Computed values

crystal & symmetry & functional & average surface energy of the equilibrium crystal shape from slabs relaxed with a machine-learned potential rather than DFT [J m⁻²] & area fraction of the dominant facet family in the Wulff shape (MLIP-relaxed slabs, no DFT relaxation) [%] & flatness of the Wulff construction from slabs optimized with a machine-learned interatomic potential and not with DFT & equilibrium crystal shape (ECS) elongation from MLFF-relaxed slabs without DFT relaxation & sphericity of the equilibrium crystal shape from slabs relaxed with a machine-learning potential rather than DFT \\
\hline
Mn4NiBi4 & P4/mcc & a learned potential, on slabs that it relaxed and DFT didn't & 0.26 & 77 & 1 & 3.97 & 0.72 \\